Q: What does r²SCAN+rVV10 with HSE06 band edges give for Fm-3m rubidium hydride (110)/R-3m antimony telluride (0001)?
A: The valence band lineup (film measured from the substrate) is -0.280 eV and the conduction band lineup (film measured from the substrate) is 3.41 eV.

Task: estimate the r²SCAN+rVV10 result for Im-3m tantalum(110) grown on Pnma SrGd2O4(100), fit 2 (remark: this method failed a lab check: work of separation).
Answer: work of separation per unit area 1.19 J/m²

Q: What does r²SCAN+rVV10 with HSE06 band edges give for a Fm-3m silver(111) contact on Cc copper germanium sulfide (010) (remark: this method failed a lab check: a barrier's change between two metals on one substrate)?
A: The n-type Schottky barrier is 0.567 eV and the p-type Schottky barrier is 0.663 eV.

Task: estimate the r²SCAN+rVV10 result for P21/c lanthanum tantalate (001) grown on P63mc aluminum nitride (11-20).
Answer: work of separation per unit area 1.61 J/m², minimum interfacial distance 1.77 Å and interfacial dipole -0.901 eV

Task: estimate the HSE06 with spin–orbit coupling result for the GaAsSb (Sb fraction 0.5)–In0.0625Ga0.9375As0.4375Sb0.5625 heterointerface (substrate: In0.0625Ga0.9375As0.4375Sb0.5625(001)).
Answer: conduction band lineup (second layer measured from the first layer) -0.00814 eV, valence band lineup (first layer measured from the second layer) -0.0143 eV, calculated band gap Eg of the first layer 0.638 eV and calculated band gap Eg of the second layer 0.615 eV

Q: What does HSE06 with spin–orbit coupling give for the ZnCdTe (Zn fraction 0.125)–Hg0.3125Mg0.6875S0.375Te0.625 heterointerface (substrate: Zn0.25Cd0.75Te(001))?
A: The conduction band lineup (second layer measured from the first layer) is -0.237 eV, the valence band lineup (first layer measured from the second layer) is 0.480 eV, the calculated band gap Eg of the first layer is 1.30 eV and the calculated band gap Eg of the second layer is 1.55 eV.

Q: What does r²SCAN+rVV10 with HSE06 band edges give for Pbcn bismuth vanadate (010)/F-43m boron arsenide (110)?
A: The valence band lineup (film measured from the substrate) is -3.13 eV and the conduction band lineup (film measured from the substrate) is -1.34 eV.

Q: What does r²SCAN give for cadmium on top of beryllium telluride (001)?
A: The energy per unit interface area is 0.243 J/m².

Task: estimate the r²SCAN+rVV10 with HSE06 band edges result for a Mo0.75W0.25S2/HfSSe heterobilayer (remark: this method failed a lab check: barrier for holes).
Answer: valence band lineup (bottom layer measured from the top layer) -0.0361 eV

Q: What does r²SCAN give for Na [Im-3m]?
A: The compression modulus is 8 GPa.
Experiment gives Na (Im-3m) a bulk modulus of 6.4 GPa (bcc).

Q: What does r²SCAN+rVV10 give for I41/a calcium tungstate (112) grown on P61 indium(III) selenide (10-10)?
A: The work of separation per unit area is 0.531 J/m², the minimum interfacial distance is 2.16 Å and the interfacial dipole is -0.302 eV.

Task: estimate the r²SCAN+rVV10 result for C2/m CuAl(001) on P-3m1 Ge2Sb2Te5(0001).
Answer: minimum interfacial distance 2.54 Å and interfacial dipole 0.00193 eV

Q: What does r²SCAN+rVV10 give for P-3m1 SrMg2Bi2(0001) on F-43m GaAs(111)A, fit 2?
A: The work of separation per unit area is 0.960 J/m², the minimum interfacial distance is 2.71 Å and the interfacial dipole is -0.918 eV.

Task: estimate the r²SCAN+rVV10 result for Fm-3m lithium iodide (100) grown on Immm CsS(011).
Answer: work of separation per unit area 0.160 J/m², minimum interfacial distance 3.88 Å and interfacial dipole 0.149 eV

Q: What does r²SCAN+rVV10 with HSE06 band edges give for Fm-3m barium sulfide (100)/P-3m1 thulium oxysulfide (0001) (remark: 4f levels left out)?
A: The valence band lineup (film measured from the substrate) is 0.406 eV and the conduction band lineup (film measured from the substrate) is -0.661 eV.

Task: estimate the r²SCAN+rVV10 with HSE06 band edges result for a gallium(II) sulfide/Mo0.5W0.5Te2 heterobilayer (remark: this method failed a lab check: barrier for holes).
Answer: valence band lineup (bottom layer measured from the top layer) 1.92 eV